InZnScO4 (space group No. 160), biaxially strained by +1% in the (0001) plane
functional: GGA-PBEsol
volume per atom: 12.7 Å³/atom

HfSSe (space group No. 156), biaxially strained by +1% in the (0001) plane
functional: PBE+D3(BJ)
volume per atom: 23.2 Å³/atom